HSE06, on the structure from r2SCAN+U run on MnTiGeO5 (P-1) finished: clamped-ion dielectric permittivity ε(∞) = 4.14
r2SCAN run on Re2TlKO8 (Pmn21) finished: clamped-ion dielectric permittivity ε(∞) = 3.06, lowest zone-center optical phonon frequency = 26 1/cm, highest optical phonon frequency for q → 0 including the nonanalytic term = 1002 1/cm
r2SCAN run on HfP2O7 (P21) finished: clamped-ion dielectric permittivity ε(∞) = 2.63, lowest zone-center optical phonon frequency = 49 1/cm, highest optical phonon frequency for q → 0 including the nonanalytic term = 1274 1/cm
HSE06, on the structure from r2SCAN run on W4Gd4SiO20 (I41/a) finished: clamped-ion dielectric permittivity ε(∞) = 3.80